DFT results

Compound	Symmetry	Case	Theory	Result
monoclinic Cd3MgS2Te2	Cm	-	PET-OMat-S (machine-learned potential)	ΔHf -0.69 eV/atom
tetragonal RbMgBi intermetallic	P4/nmm	tellurium dopant on a bismuth site (Te_Bi), 1 in every 8 substituted	r2SCAN meta-GGA	lattice parameter along the a axis 5.008 Å; c-axis lattice parameter 8.733 Å; average distance from the impurity site to the 4 nearest atoms 3.043 Å; ΔV/V (per-atom volumes) 1.410 %